Simulation summary

La3RuSn (Pnma) by DFT (r2SCAN) -> formation enthalpy -0.59 eV atom⁻¹
Al2Hf3N5 (P3m1) by DFT (r2SCAN) -> formation enthalpy -1.62 eV atom⁻¹
Y2GeTe4 (C222) by r²SCAN+rVV10 -> formation enthalpy -1.20 eV atom⁻¹
La2Mg3N4 (P-3m1) by DFT (r2SCAN) -> formation enthalpy -1.00 eV atom⁻¹